Computed values

TiVAl2 [P4/mmm, #123] was studied in r2SCAN, where its reflectivity for light of wavelength 450 nm equals 51 %, its reflectivity for light of wavelength 550 nm equals 53 %, its reflectivity for light of wavelength 633 nm equals 53 % and its reflectivity for light of wavelength 650 nm equals 53 %.

Within r2SCAN, LiNdGe2 [Pnma] is found to have a reflectivity for light of wavelength 450 nm of 46 %, a reflectivity for light of wavelength 550 nm of 45 %, a reflectivity for light of wavelength 633 nm of 45 % and a reflectivity for light of wavelength 650 nm of 45 %.

Within r2SCAN, Y5SnS4 [I4/m, #87] is found to have a reflectivity for light of wavelength 450 nm of 31 %, a reflectivity for light of wavelength 550 nm of 28 %, a reflectivity for light of wavelength 633 nm of 25 % and a reflectivity for light of wavelength 650 nm of 24 %.

Within r2SCAN, EuPd2Si2 [I4/mmm, #139] is found to have a reflectivity for light of wavelength 450 nm of 35 %, a reflectivity for light of wavelength 550 nm of 54 %, a reflectivity for light of wavelength 633 nm of 67 % and a reflectivity for light of wavelength 650 nm of 67 %.

V5WRu4 [P4/mmm, #123] was studied in r2SCAN, where its reflectivity for light of wavelength 450 nm equals 62 %, its reflectivity for light of wavelength 550 nm equals 60 %, its reflectivity for light of wavelength 633 nm equals 60 % and its reflectivity for light of wavelength 650 nm equals 60 %.

Tl2MnBr4Cl [P4/mmm, #123] was studied in r²SCAN+U+rVV10, where its reflectivity for light of wavelength 450 nm equals 13 %, its reflectivity for light of wavelength 550 nm equals 11 %, its reflectivity for light of wavelength 633 nm equals 9 % and its reflectivity for light of wavelength 650 nm equals 9 %.

L21 Ni2MnSn was studied in r2SCAN, where its reflectivity for light of wavelength 450 nm equals 36 %, its reflectivity for light of wavelength 550 nm equals 41 %, its reflectivity for light of wavelength 633 nm equals 47 % and its reflectivity for light of wavelength 650 nm equals 46 %.

Within r2SCAN, TiW7 [R-3m, #166] is found to have a reflectivity for light of wavelength 450 nm of 52 %, a reflectivity for light of wavelength 550 nm of 55 %, a reflectivity for light of wavelength 633 nm of 59 % and a reflectivity for light of wavelength 650 nm of 60 %.

Hf2ZrC2 [R-3m, #166] was studied in r2SCAN, where its reflectivity for light of wavelength 450 nm equals 43 %, its reflectivity for light of wavelength 550 nm equals 44 %, its reflectivity for light of wavelength 633 nm equals 43 % and its reflectivity for light of wavelength 650 nm equals 42 %.

Within r2SCAN, Y2Pt6B [R-3m, #166] is found to have a reflectivity for light of wavelength 450 nm of 60 %, a reflectivity for light of wavelength 550 nm of 59 %, a reflectivity for light of wavelength 633 nm of 56 % and a reflectivity for light of wavelength 650 nm of 55 %.

Pd3AgAu2 [Cmmm, #65] was studied in r2SCAN, where its reflectivity for light of wavelength 450 nm equals 51 %, its reflectivity for light of wavelength 550 nm equals 56 %, its reflectivity for light of wavelength 633 nm equals 60 % and its reflectivity for light of wavelength 650 nm equals 61 %.

Within r2SCAN, TaFe2Ru [P4mm] is found to have a reflectivity for light of wavelength 450 nm of 56 %, a reflectivity for light of wavelength 550 nm of 58 %, a reflectivity for light of wavelength 633 nm of 60 % and a reflectivity for light of wavelength 650 nm of 60 %.

ZrNiRhZn [F-43m, #216] was studied in r2SCAN, where its reflectivity for light of wavelength 450 nm equals 49 %, its reflectivity for light of wavelength 550 nm equals 49 %, its reflectivity for light of wavelength 633 nm equals 38 % and its reflectivity for light of wavelength 650 nm equals 37 %.

Within r2SCAN, Ta5Cr4Mn [P4/mmm] is found to have a reflectivity for light of wavelength 450 nm of 55 %, a reflectivity for light of wavelength 550 nm of 53 %, a reflectivity for light of wavelength 633 nm of 52 % and a reflectivity for light of wavelength 650 nm of 52 %.

Within r2SCAN, ThZn4 [I4/mmm] is found to have a reflectivity for light of wavelength 450 nm of 65 %, a reflectivity for light of wavelength 550 nm of 58 %, a reflectivity for light of wavelength 633 nm of 56 % and a reflectivity for light of wavelength 650 nm of 57 %.

Within r2SCAN, Ti3VCo2 [P4/mmm, #123] is found to have a reflectivity for light of wavelength 450 nm of 53 %, a reflectivity for light of wavelength 550 nm of 52 %, a reflectivity for light of wavelength 633 nm of 52 % and a reflectivity for light of wavelength 650 nm of 53 %.